With PBEsol, we obtain for ZrTi2Si2 (space group P4/mbm) an average volume per atom of 15.9 Å³/atom.